Within DFT-PBEsol, Cu1 La2 Sn6 [Amm2, orthorhombic] is found to have an average volume per atom of 26.1 Å³ per atom.
Zirconium-site sodium in Co2 Si2 Zr1 [I4/mmm, tetragonal] (1-in-5 replacement) was studied in HSE12s, where its near-Fermi-level density of states (DOS, window half-width ≈ 0.4 eV) equals 0.267 states/eV per atom.